Computed values

gas-phase reaction GaH2(NEt2) → GaH3 + EtN=CHMe by transition-state theory on ωB97M(2)//PBE0-D3(BJ) (remark: not checked against measurements) -> log10 k∞ (s⁻¹) at 200 °C -3.0, log10 k∞ (s⁻¹) at 300 °C -0.1, log10 k∞ (s⁻¹) at 400 °C 1.9
gas-phase reaction Zn(NMe2)2 → ZnH(NMe2) + MeN=CH2 by transition-state theory on PBE0-D3(BJ) (remark: not checked against measurements) -> log10 k∞ (s⁻¹) at 200 °C -5.7, log10 k∞ (s⁻¹) at 300 °C -2.3, log10 k∞ (s⁻¹) at 400 °C 0.1
the gas-phase reaction GaEt → GaH + C2H4 by transition-state theory on ωB97M(2)//PBE0-D3(BJ) (remark: not checked against measurements; the saddle lies below the separated products) -> log10 k∞ (s⁻¹) at 200 °C 1.4, log10 k∞ (s⁻¹) at 300 °C 3.4, log10 k∞ (s⁻¹) at 400 °C 4.8
gas-phase reaction SeH(SMe) → Se + MeSH by transition-state theory on PBE0-D3(BJ) (remark: not checked against measurements; the saddle lies below the separated products; the products need a change of spin) -> log10 k∞ (s⁻¹) at 200 °C -5.6, log10 k∞ (s⁻¹) at 300 °C -1.9, log10 k∞ (s⁻¹) at 400 °C 0.7
gas-phase reaction GeH3(OEt) → GeH3(OH) + C2H4 by transition-state theory on r2SCAN-D4//PBE0-D3(BJ) (remark: not checked against measurements) -> log10 k∞ (s⁻¹) at 200 °C -13.4, log10 k∞ (s⁻¹) at 300 °C -8.7, log10 k∞ (s⁻¹) at 400 °C -5.3
gas-phase reaction ZnCl(OiPr) → ZnCl(OH) + propene by transition-state theory on CCSD(T)//PBE0-D3(BJ) (remark: not checked against measurements) -> log10 k∞ (s⁻¹) at 200 °C -14.1, log10 k∞ (s⁻¹) at 300 °C -9.1, log10 k∞ (s⁻¹) at 400 °C -5.6
gas-phase reaction TaH(OEt)4 → Ta(OEt)3 + EtOH by transition-state theory on CCSD(T)//PBE0-D3(BJ) (remark: not checked against measurements; the saddle lies below the separated products) -> log10 k∞ (s⁻¹) at 200 °C -11.8, log10 k∞ (s⁻¹) at 300 °C -7.4, log10 k∞ (s⁻¹) at 400 °C -4.3
gas-phase reaction Si(nBu)Cl3 → SiHCl3 + C4H8, C4H8: 1-butene by transition-state theory on ωB97M(2)//PBE0-D3(BJ) (remark: not checked against measurements) -> log10 k∞ (s⁻¹) at 200 °C -22.8, log10 k∞ (s⁻¹) at 300 °C -16.5, log10 k∞ (s⁻¹) at 400 °C -12.1
gas-phase reaction Y(OEt)3 → Y(OH)(OEt)2 + C2H4 by transition-state theory on ωB97M-V//PBE0-D3(BJ) (remark: not checked against measurements) -> log10 k∞ (s⁻¹) at 200 °C -17.5, log10 k∞ (s⁻¹) at 300 °C -12.1, log10 k∞ (s⁻¹) at 400 °C -8.2
gas-phase reaction BiH2(OiPr) → BiH + iPrOH by transition-state theory on ωB97M(2)//PBE0-D3(BJ) (remark: not checked against measurements; the products need a change of spin) -> log10 k∞ (s⁻¹) at 200 °C -3.2, log10 k∞ (s⁻¹) at 300 °C -0.3, log10 k∞ (s⁻¹) at 400 °C 1.7
gas-phase reaction ZnH(NEt2) → ZnH2 + EtN=CHMe by transition-state theory on PBE0-D3(BJ) (remark: not checked against measurements) -> log10 k∞ (s⁻¹) at 200 °C -4.7, log10 k∞ (s⁻¹) at 300 °C -1.4, log10 k∞ (s⁻¹) at 400 °C 0.9
the gas-phase reaction SiMe3(OtBu) → SiMe3(OH) + Me2C=CH2 by transition-state theory on ωB97M-V//PBE0-D3(BJ) (remark: not checked against measurements) -> log10 k∞ (s⁻¹) at 200 °C -12.7, log10 k∞ (s⁻¹) at 300 °C -8.0, log10 k∞ (s⁻¹) at 400 °C -4.7